First-principles data

Cs₂RhVS₄ (space group Fddd, orthorhombic) / r2SCAN+rVV10 shifted to the HSE06 gap / refractive index at long wavelengths: 2.40 / electronic permittivity: 5.76 / refractive index at 589 nm: 2.51 / birefringence at long wavelengths: 0.569 / birefringence at 589 nm: 1.322 / onset of direct absorption at 1 per μm: 1.49 eV
C₁₀H₁₂Cl₄CoN₂ (space group P1̄, triclinic) / r2SCAN+rVV10 / formation energy: -0.28 eV per atom